We ran r²SCAN+rVV10 on tetrakis(dimethylamido)hafnium adsorbed on a full inhibitor layer of bis(dimethylamino)dimethylsilane (bound by SiMe2(NMe2)2 + H* → SiC4H12N* + C2H7N; 2.1 per nm²) on amorphous SiO2 with 4.1×10¹⁴ OH/cm² (1.45 nm² cell) (remark: not checked against measurements; one patch of a glass that a learned potential made; the slab has a lower form) and found that its E_ads of the molecule (negative = bound) is -0.72 eV.